Simulation summary

crystal & space group & method & result & observed \\
\hline
H & P6$_3$/mmc & HSE06+D3 & density ρ 0.157 g/cm3; mean nearest-neighbour distance 0.744 angstrom; minimum distance from H to its nearest neighbors 0.744 angstrom; longest H–X distance (X = first-shell neighbor) 0.744 angstrom & H2 (solid, P63/mmc): density = 89 kg/m³ (solid just below freezing point) \\
Na4Mg2Zn2SbAs3 & Fmm2 & HSE06 & density ρ 3.716 g/cm3; mean nearest-neighbour distance 2.780 angstrom; unit cell dimension a 9.153 angstrom; lattice parameter b 9.273 angstrom; lattice parameter c 13.01 angstrom; average distance between As and its 8 nearest neighbours 2.796 angstrom & - \\